compound & case & functional & remark & O K-edge absorption onset at a cross section of 0.25 Mb [eV] & center of gravity of the O K-edge absorption from 528 to 548 eV [eV] & 1st peak energy in O K-XANES (of 3 peaks) [eV] & hν at the 2nd of 3 O K-edge absorption maxima [eV] & E$_{peak}$ (O K-edge absorption, peak 3 of 3) [eV] \\
\hline
low-density amorphous InGaZnO$_{4}$ (4.75 g/cm³) & O atom (neighbours Zn at 1.99 Å (which has 3 O), Zn at 2.05 Å (3 O), In at 2.16 Å (5 O), In at 2.17 Å (5 O); 2.8 Å from the defect) at an O vacancy (charge 0; the missing O was bonded to 1 In and 3 Zn; nearest metals Zn at 1.6 Å, In at 1.6 Å, Zn at 2.3 Å, Zn at 3.0 Å and Zn at 3.1 Å), 1 eV broadening, energies calibrated against the measured ZnO peak & LAK with a full core hole on r2SCAN geometries & such values missed their lab check; a learned potential made the glass; includes a lasting rearrangement of the glass & 531.78 & 538.32 & 533.2 & 535.9 & 540.0 \\